DFT results

crystal	symmetry	theory	bulk modulus B [GPa]
tetragonal In₃P₂Sb	No. 119	PBEsol	57